DFT results

AgCuZrS3 (silver copper zirconium sulfide) [Cmcm] was studied in r²SCAN, where its VB1–VB2 splitting equals 0.17 eV.

Within r²SCAN+rVV10, CsCaIrCl6 [P312] is found to have a VB1–VB2 splitting of 0.00 eV.

Within r²SCAN, Ag3Y2SbSe6 [C2/m] is found to have a VB1–VB2 splitting of 0.68 eV.

Within r²SCAN, Sr2RhTaO6 (strontium rhodium tantalum oxide) [I4/m] is found to have a VB1–VB2 splitting of 0.00 eV.

Within r²SCAN+rVV10, C6H24F6N2O2Sn [C2/m] is found to have a VB1–VB2 splitting of 0.00 eV.

Rb4CaCd3Cl12 [Im-3m] was studied in r²SCAN+rVV10, where its VB1–VB2 splitting equals 0.24 eV.

Within r²SCAN+rVV10, Li2SrSnSe4 (lithium strontium tin selenide) [I-42m] is found to have a VB1–VB2 splitting of 0.44 eV.

Within r²SCAN+rVV10, CuPO4 [Cc] is found to have a VB1–VB2 splitting of 0.08 eV.

alpha-quartz-type GaAsO4 [P3121] was studied in r²SCAN, where its VB1–VB2 splitting equals 0.00 eV.

Na5InBr6 (sodium indium bromide) [C2/m] was studied in r²SCAN+rVV10, where its VB1–VB2 splitting equals 1.71 eV.

Within r²SCAN+rVV10, AuKAsS3 [C2/m] is found to have a VB1–VB2 splitting of 0.22 eV.

KAgSe2 (potassium silver selenide) [C2/c] was studied in r²SCAN+rVV10, where its VB1–VB2 splitting equals 0.29 eV.